When RuH₂(PF₃)₂⁻(g) → RuH(PF₃)₂⁻(g) + H(g) is calculated with ωB97M-V//ωB97X-D3(BJ) (remark: not checked against measurements), the dissociation energy at 0 K is 2.83 eV.

When a fluorine-for-carbon substitution in 4H-carborundum (h configuration on the C sublattice, M(q = 0) = 1 μ_B, M(q = -1) = 0 μ_B, with the q = 0 state metastable) is calculated with r²SCAN + one-dimensional multiphonon theory with HSE06 coupling (remark: such values missed their lab check badly, and real capture can be far faster), the direct multiphonon capture cross-section at 300 K (electron capture at charge 0) is 3.4e-15 cm².

We ran harmonic transition-state theory on r²SCAN+rVV10//rev-vdW-DF2 on the elementary step CHCO* + * → CHC* + O* on Rh(211) (remark: the same calculation in rev-vdW-DF2 missed its lab check on barriers; the slab's lower magnetic state isn't used) and found that its log10 of the forward rate constant in s⁻¹ (200 °C) is -2.3, its log10 of the forward rate constant in s⁻¹ (300 °C) is 0.4, its log10 of the forward rate constant in s⁻¹ (400 °C) is 2.3 and its log10 of the backward rate constant in s⁻¹ (300 °C, per site at unit coverages) is -2.8.

When Sc-doped polar orthorhombic Hf₀.₅Zr₀.₅O₂ (Pca2₁) with Sc on 6.25% of cation sites and charge-compensating vacancies on 1.56% of O sites (+1% biaxial strain relative to the polar phase's (111) plane, lowest-energy orientation for this phase, one Hf₁₅Zr₁₅Sc₂O₆₃ SQS cell) is calculated with LDA (remark: not checked against measurements), the energy relative to the polar Pca21 film is 0.0 meV per formula unit.

When the reaction [C5H7O2]* + Hf(OtBu)4 → OtBu* + [C5H7O2]Hf(OtBu)3* (Hf(OtBu)4 = tetrakis(tert-butoxo)hafnium) at a full inhibitor layer of acetylacetone (enol) (bound by Hacac + OH* → C5H7O2* + H2O; 3.3 per nm²), less one molecule per cell, on amorphous HfO2 with 6.7 OH per nm² (1.19 nm² cell, gas at 10 Pa) is calculated with transition-state theory on optB88-vdW//r²SCAN+rVV10 (remark: not checked against measurements; an unconfirmed saddle; crowded by its periodic images; one patch of a glass that a learned potential made; the product can fall back, so it assumes a further step that takes 1 s; with estimated vibrations), the log10 of the net rate per site in s⁻¹, ignoring competing reactions (150 °C) is -18.2, the log10 of the net rate per site in s⁻¹, ignoring competing reactions (250 °C) is -18.8 and the log10 of the net rate per site in s⁻¹, ignoring competing reactions (350 °C) is -19.2.

When surface-bound HI on (001)-oriented, Mo/N-terminated beta-phase Mo₂N is calculated with detailed balance with unit sticking on rev-vdW-DF2 (remark: this method missed its lab check on binding energies), the log10 of the desorption rate constant in s⁻¹ (200 °C) is 6.3, the log10 of the desorption rate constant in s⁻¹ (300 °C) is 7.8 and the log10 of the desorption rate constant in s⁻¹ (400 °C) is 8.8.

When the dissociation of adsorbed CH₂NH₂ into adsorbed CH₂NH and adsorbed H on the Si-terminated (021) surface of C49-TiSi₂ (indexed with a < c < b) is calculated with r²SCAN+rVV10//rev-vdW-DF2 (remark: the same calculation in rev-vdW-DF2 missed its lab check; the surface itself rearranges), the activation barrier from the adsorbed reactant is 1.22 eV.

We ran r²SCAN+rVV10 on the reaction Ru(EtCp)* + H2 → RuH(EtCp)* + H* (with that H on an atom that held the fragment) on amorphous Al₂O₃ surface with 7.2 OH groups per nm² after bis(ethylcyclopentadienyl)ruthenium reacts with O-H* to form O-Ru(EtCp)* and release ethylcyclopentadiene (in-plane cell area 1.11 nm²) (remark: not checked against measurements; one patch of a glass that a learned potential made; the slab has a lower form) and found that its transition-state energy (relative to the separated reactants) is 0.61 eV and its reaction energy (from the separated reactants to the adsorbed products) is 0.09 eV.

When the bond scission of adsorbed SiBr₃N(CH₃)₂ that gives N(CH₃)₂* and SiBr₃* on Si-terminated WSi₂(112) with the tetragonal crystal structure is calculated with harmonic transition-state theory on r²SCAN+rVV10//rev-vdW-DF2 (remark: the same calculation in rev-vdW-DF2 missed its lab check on barriers; the saddle is mainly another motion than the bond's breaking; further bonds break past the saddle), the log10 of the forward rate constant in s⁻¹ (200 °C) is 2.0, the log10 of the forward rate constant in s⁻¹ (300 °C) is 4.0, the log10 of the forward rate constant in s⁻¹ (400 °C) is 5.3, the log10 of the backward rate constant in s⁻¹ (300 °C, per site at unit coverages) is -7.5 and the log10 of the reaction probability per collision from the gas (300 °C) is -5.7.

When SiGe oxide etching by HF₂⁻(aq) (cluster Ge(OH)₂F-OSiH₃, Ge-O bond broken) (3 additional explicit waters, etchant concentration 1 mol/L, associative mechanism, alternative to the lowest-energy path located) is calculated with ωB97M-V/SMD//B3LYP-D4 (remark: this method missed its lab check), the Gibbs energy barrier at 25 °C (largest rise from the reactants or any minimum reached first) is 31.4 kJ/mol.

We ran r²SCAN+rVV10 on a free-standing (100) film of 12 cation layers cut from rock salt (Fm-3m) ZnO (bare) (remark: not checked against measurements) and found that its spacing between cation layers 1 and 2 (counted from the surface, mean of both faces) is 2.090 Å, its spacing between cation layers 2 and 3 (counted from the surface, mean of both faces) is 2.142 Å, its spacing between cation layers 3 and 4 (counted from the surface, mean of both faces) is 2.129 Å, its spacing between cation layers 4 and 5 (counted from the surface, mean of both faces) is 2.129 Å, its spacing between cation layers 5 and 6 (counted from the surface, mean of both faces) is 2.130 Å and its spacing between cation layers 6 and 7 (counted from the surface, mean of both faces) is 2.132 Å.

We ran r²SCAN + Kubo-Greenwood on PBEsol geometries on randomly placed Si atoms on Ta sites in Ta (tantalum metal) [Im3̄m, cubic] (c = 6.0/100 per lattice site, no phonons, direction-averaged) (remark: not checked against measurements) and found that its residual resistivity is 32.2 μΩ cm and its residual resistivity per defect concentration is 5.4 μΩ cm per % of sites.

We ran r²SCAN+rVV10 on a surface Si atom (bonded to 3 N, and to N of the adsorbate; 1.3 Å below the adsorbate-free surface's top heavy atom) beside intact adsorbed ZrCp(NMe2)3 on a-Si₃N₄ surface at coverages of 4.3 nm⁻² for NH₂ and 4.3 nm⁻² for NH (coverage 0.86 × 10¹⁴ cm⁻²) (remark: one small patch, and a learned potential made the glass; the surface is metastable, as it has a lower form; partly dissociated, with a bond stretched by over 18%; a bond of the surface opens) and found that its shortest bond length Si-N is 1.71 Å, its longest bond length Si-N is 1.77 Å and its bond length Si-N (to the adsorbate) is 1.81 Å.

We ran ωB97X-D3(BJ) on gaseous GaMe2(AsH3) (name: (arsine)dimethylgallium) and found that its Hirshfeld charge on the Ga atom is 0.19 e, its Hirshfeld charge on each methyl ligand is -0.19 e, its Hirshfeld charge on the arsine ligand is 0.19 e, its Hirshfeld spin population on the Ga atom is 0.68, its Hirshfeld spin population on each methyl ligand is 0.09 and its Hirshfeld spin population on the arsine ligand is 0.14.

We ran rev-vdW-DF2 on SiH₂I(a) → SiHI(a) + H(a) on the Si-terminated (110) face of Mo₃Si (remark: this method missed its lab check) and found that its activation barrier from the adsorbed reactant is 0.25 eV.

We ran scalar-relativistic r²SCAN on an isolated neutral C–Hf atom pair (lowest state found, φ defined by V(r) = (Z_1Z_2e²/4πε_0r)φ(r)) (remark: not checked against measurements) and found that its screening function (0.5 Å apart) is 0.0527, its screening function (0.6 Å apart) is 0.0352 and its screening function (0.7 Å apart) is 0.0235.

When an In atom (bonded to 5 O at 2.06 to 2.35 Å) in non-crystalline In–Ga–Zn oxide with [In]:[Ga]:[Zn] = 3:1:1 (undefected host, quenched structure no. 4) is calculated with HSE06 on r²SCAN geometries (remark: such values missed their lab check, which had only other elements; a learned potential made the glass), the quadrupole coupling C_Q of ¹¹⁵In is -306 MHz.

When the gas-phase dissociation InCl2(OH)⁺ → InCl(OH)⁺ + Cl is calculated with ωB97M-V//ωB97X-D3(BJ) (remark: not checked against measurements), the dissociation energy at 0 K is 1.02 eV.

When the reaction O2* → 2 O* on Ir(111) precovered with 2.9 PF3 per nm² (1.03 nm² cell) is calculated with RPBE//rev-vdW-DF2 (remark: any barrier to entering the layer is left out), the energy of the transition state relative to the gas-phase reactant is -0.59 eV.

When AlHI₂* → AlI₂* + H* on NiAl(110) is calculated with non-spin-polarized r²SCAN+rVV10//rev-vdW-DF2 in VASP (remark: the same calculation in rev-vdW-DF2 missed its lab check; these minima needn't be the lowest), the forward barrier from the local minimum just before the transition state is 0.079 eV and the reverse barrier from the local minimum just after the transition state is 0.159 eV.

We ran HSE06-D3(BJ)//r²SCAN+rVV10 on the etch step (*O)3SiF + CHF3(g) → (*O)2SiF2 + *OCHF2 (CHF3 breaking the Si-O back bond) on α-cristobalite SiO2(101) with 4.9 single silanols per nm² (1.63 nm² cell) (remark: not checked against measurements) and found that its adsorption energy before reaction (negative if bound) is -0.31 eV and its reaction energy (from the separated reactants to the product) is 0.49 eV.

When the third intermediate in the aqueous cleavage of the Hf-O bond of Hf(OH)3-OHf(OH)3 (a cluster model of HfO2) by HF2⁻ (3 further explicit waters, etchant at 1 mol/L, a path on which the metal first binds the new group; at this point: with the bond whole and a new group other than water on the metal) is calculated with ωB97M-V/SMD//B3LYP-D4, the Hf-O Wiberg bond order (bond to the leaving group) is 0.43, the intrinsic atomic orbital charge on the central Hf is 1.76 e and the intrinsic atomic orbital charge on the leaving O is -0.82 e.

We ran r²SCAN+rVV10 on the etch step NF3(g) → F (on 2 Cu) + NF2 (on 2 Cu) (NF3 breaking its N-F bond) on clean Cu(110) (1.08 nm² slab cell) and found that its zero-point correction to the activation barrier (from the adsorbed state) is -0.04 eV, its zero-point correction to the transition-state energy (relative to the separated reactants) is -0.03 eV, its zero-point correction to the adsorption energy before reaction is 0.01 eV and its zero-point correction to the reaction energy (from the separated reactants to the product) is -0.05 eV.

We ran r²SCAN+rVV10 on the band of the twist of BH2 bonded to Ge and Si (mixed with the Ge-B stretch of BH2 bonded to Ge and Si; the lower in wavenumber of 2 such; one mode per cell) at the reacting site after the step BH3(g) + H* → BH2* + H2(g) (at a surface Ge atom next to Si) on H-passivated Si(001)-2×1 (2.4 nm² per periodic cell) (remark: the product may have lower forms) and found that its harmonic wavenumber is 588 cm-1.

When Ir on Cu's site in CuAl2 [I4/mcm] is calculated with optB86b-vdW on r²SCAN geometries (remark: not checked against measurements), the solution energy (against bulk Ir and bulk Cu) is -1.51 eV.

When an F atom (bonded to 3 Ru of the surface) of reacted NF3 (split into FN (on Ru) and 2 × F (on Ru)) on Ru(0001)-p(2×2)-O (θ = 1/4, hcp sites) (coverage 0.99 × 10¹⁴ cm⁻²) is calculated with PBEsol ΔSCF on r²SCAN+rVV10 geometries (remark: its lab check passed, but had no case like this; other products may be lower), the core-level F 1s binding energy (from the Fermi level, calibrated to one measured line) is 683.19 eV.

We ran r²SCAN+rVV10 on an isolated Re atom on unsupported graphene with a 21.8° tilt GB made up of five- and seven-membered rings (remark: not checked against measurements; assumes that the spin changes freely) and found that its barrier to pass through the sheet from where it lands is 2.99 eV.

When tetragonal Nb₅Ge₃ (r2SCAN lattice parameters and atomic positions) is calculated with r²SCAN+SOC, the product ρλ of resistivity and mean free path (constant mean free path, along a) is 22.3 ×10⁻¹⁶ Ω m², the product ρλ of resistivity and mean free path (constant mean free path, along c) is 27.9 ×10⁻¹⁶ Ω m² and the product ρλ of resistivity and mean free path (constant mean free path, from the conductivity's mean over directions) is 23.9 ×10⁻¹⁶ Ω m².

We ran r2SCAN on Ca/Hf co-substituted wurtzite AlN with cation-site fractions of 8.33% Ca and 8.33% Hf ((0001) thin film under +3% biaxial strain, one quasirandom Al₄₀Ca₄Hf₄N₄₈ supercell, monodomain state) (remark: not checked against measurements) and found that its piezoelectric constant e33 is 2.44 C/m², its piezoelectric constant e31 is -0.46 C/m², its piezoelectric constant e15 is -0.12 C/m² and its piezoelectric constant e31,f of a clamped film is -1.67 C/m².

When the gas-phase abstraction pathway from SiH₂I₂ + Cl to SiHI₂ + HCl is calculated with r²SCAN-D4//ωB97X-D3(BJ) (remark: the same calculation in ωB97M-V missed its lab check on activation energies; a lower saddle may exist), the activation enthalpy at 298 K (from separated reactants, doublet path) is -15.1 kJ/mol.

When an O atom (neighbours Zn at 1.93 Å (which has 4 O), Zn at 2.09 Å (4 O), In at 2.14 Å (5 O), In at 2.17 Å (5 O); 2.39 Å from the defect) at interstitial H (charge 0; as H on metal; nearest metals Zn at 1.7 Å, Zn at 2.3 Å, Zn at 2.9 Å, Ga at 3.1 Å and In at 3.4 Å) in low-density a-InGaZnO₄ (ρ = 5.24 g/cm³) is calculated with r2SCAN (remark: a learned potential made the glass; this form is never the stable one in HSE06), the isotropic ¹⁷O hyperfine coupling is -41.6 MHz, the principal ¹⁷O hyperfine value (smallest in size) is -24.5 MHz, the principal ¹⁷O hyperfine value (middle in size) is -24.8 MHz and the principal ¹⁷O hyperfine value (largest in size) is -75.6 MHz.

When a manganese-for-boron substitution in BN (boron nitride) [F4̄3m, cubic] (lowest formation energy configuration for each q) is calculated with DD-r²SCAN (remark: the spin is unsure; not checked against measurements), the relaxation volume (charge 0) is 10.3 Å³, the slope of the formation energy with tensile biaxial strain in the (001) plane (charge 0, minimum over orientations) is -511 meV/%, the slope of the formation energy with tensile biaxial strain in the (001) plane (charge 0, maximum over orientations) is -368 meV/%, the slope of the formation energy with tensile strain under uniaxial stress along [110] (charge 0, minimum over orientations) is -258 meV/% and the slope of the formation energy with tensile strain under uniaxial stress along [110] (charge 0, maximum over orientations) is -186 meV/%.